Simulation summary

| crystal | case | functional | remark | harmonic vibrational frequency [cm^-1] |
|---|---|---|---|---|
| α-cristobalite SiO$_2$(101) surface with 4.9 single silanol groups per nm² | band of the bend of OH bonded to Hf and Si (one mode per cell) at the reacting site after the step O-HfCl(OH)2* + H2O → O-Hf(OH)3* + HCl (earlier: HfCl4 binds at O-H and loses Cl as HCl, then H2O replaces the grafted group's Cl with OH, releasing HCl (twice)), supercell cross-section 1.6 nm² | r²SCAN+rVV10 | such values missed their lab check in r2SCAN+rVV10; the product may have lower forms | 1003 |